formula	space group	method	remark	mean atomic volume [Å^3/atom]
hexagonal Fe<sub>2</sub>Mo	P6<sub>3</sub>/mmc, No. 194	PBE	doubtful	12.2